Calculated properties

Crystal; Symmetry; Case; Functional; Remark; Result
monoclinic hafnium dioxide; P2_1/c, No. 14; defect pair of an interstitial H atom and Sr on the Hf site, spin magnetic moments of 1 and 0 μB in charge states 0 and -1, respectively; HSE; "one charge is never the lowest (negative U); such values missed their lab check"; "effective phonon energy (charge 0, along the 0/-1 configuration coordinate) 27 meV; relaxation energy (charge -1, from the geometry of charge 0) 1.64 eV; Huang Rhys factor (charge -1, from the geometry of charge 0) 51; effective phonon energy (charge -1, along the 0/-1 configuration coordinate) 29 meV; emission width at 0 K (electron capture at charge 0) 0.62 eV"
InGaZnO4 (IGZO); P2/m, No. 10; Li on the Zn site, ordered-cation model, N↑ − N↓ equivalent to 2 μB at q = +1 and 1 μB at q = 0; DD-r²SCAN; such values missed their lab check; "effective phonon energy (charge +1, along the +1/0 configuration coordinate) 29 meV; relaxation energy (charge 0, from the geometry of charge +1) 1.33 eV; Huang Rhys factor (charge 0, from the geometry of charge +1) 36; effective phonon energy (charge 0, along the +1/0 configuration coordinate) 33 meV; emission width at 0 K (electron capture at charge +1) 0.54 eV"
alpha-gallium(III) nitride; -; Li on the Ga site, spin magnetic moments of 3 and 2 μB in charge states +1 and 0, respectively; HISS; "the same atoms are lower as another defect; the spin is unsure; such values missed their lab check"; "effective phonon energy (charge +1, along the +1/0 configuration coordinate) 36 meV; relaxation energy (charge 0, from the geometry of charge +1) 0.83 eV; Huang Rhys factor (charge 0, from the geometry of charge +1) 18; effective phonon energy (charge 0, along the +1/0 configuration coordinate) 42 meV; emission width at 0 K (electron capture at charge +1) 0.45 eV"
HfZrO4 (HZO); Pc, No. 7; Cu on the Hf site, spin magnetic moments of 3 and 2 μB in charge states 0 and -1, respectively; r²SCAN; "the same atoms are lower as another defect; the spin is unsure; such values missed their lab check"; "effective phonon energy (charge 0, along the 0/-1 configuration coordinate) 26 meV; relaxation energy (charge -1, from the geometry of charge 0) 1.01 eV; Huang Rhys factor (charge -1, from the geometry of charge 0) 27; effective phonon energy (charge -1, along the 0/-1 configuration coordinate) 31 meV; emission width at 0 K (electron capture at charge 0) 0.49 eV"
m-zirconium oxide; -; interstitial F atom, net spin moment: 2 μB for charge +1, 1 μB for charge 0, metastable defect configuration for charge 0; DD-r²SCAN; "the same atoms are lower as another defect; such values missed their lab check"; "effective phonon energy (charge +1, along the +1/0 configuration coordinate) 33 meV; relaxation energy (charge 0, from the geometry of charge +1) 1.61 eV; Huang Rhys factor (charge 0, from the geometry of charge +1) 41; effective phonon energy (charge 0, along the +1/0 configuration coordinate) 36 meV; emission width at 0 K (electron capture at charge +1) 0.61 eV"
α-Al2O3; R-3c; Os on Al's site, net spin 2 μB at charge +3 and 3 μB at charge +2; r²SCAN; "one charge would lose its carrier to a band; such values missed their lab check"; "effective phonon energy (charge +3, along the +3/+2 configuration coordinate) 62 meV; relaxation energy (charge +2, from the geometry of charge +3) 0.90 eV; Huang Rhys factor (charge +2, from the geometry of charge +3) 11; effective phonon energy (charge +2, along the +3/+2 configuration coordinate) 66 meV; emission width at 0 K (electron capture at charge +3) 0.66 eV"
beta-silicon nitride; -; interstitial Rh atom, spin magnetic moments of 1 and 2 μB in charge states +2 and +1, respectively; r²SCAN; such values missed their lab check; "effective phonon energy (charge +2, along the +2/+1 configuration coordinate) 50 meV; relaxation energy (charge +1, from the geometry of charge +2) 0.87 eV; Huang Rhys factor (charge +1, from the geometry of charge +2) 15; effective phonon energy (charge +1, along the +2/+1 configuration coordinate) 49 meV; emission width at 0 K (electron capture at charge +2) 0.59 eV"
α-quartz silicon dioxide; -; defect pair of the O vacancy and P on the Si site, net spin moment: 0 μB for charge +3, 1 μB for charge +2, metastable defect configuration for charge +3; HSE; "the pair isn't bound at some charges; an unsure charge correction; such values missed their lab check"; "effective phonon energy (charge +3, along the +3/+2 configuration coordinate) 34 meV; relaxation energy (charge +2, from the geometry of charge +3) 3.33 eV; Huang Rhys factor (charge +2, from the geometry of charge +3) 66; effective phonon energy (charge +2, along the +3/+2 configuration coordinate) 47 meV"